Computed values

We ran rev-vdW-DF2 on MoF5 adsorbed on NH-precovered Mo(110) with 10.7 NH per nm² (simulation cell of 1.12 nm² in the surface plane) (remark: the layer rearranges into a higher form than its reference, and a lower one may exist; an adsorbed state may be short-lived; it may split as it lands) and found that its shortest Mo(adsorbate)–Mo(surface) bond length is 2.88 Å, its smallest bond length between F of the adsorbate and Mo of the surface is 2.10 Å and its longest intra-adsorbate Mo-F bond length is 2.22 Å.